Calculated properties

We ran DFT-PBEsol on Be-substituted polar orthorhombic ZrO₂ with Be on 3.12% of cation sites and 1.56% of the O sites vacant to compensate it (biaxially strained (-2%) (001) film, one Zr₃₁BeO₆₃ special quasi-random supercell, monodomain state, direction 1 the long axis and direction 3 the polar axis, with P measured from fluorite) (remark: not checked against measurements) and found that its C44 is 77 GPa, its C55 is 79 GPa and its C66 is 121 GPa.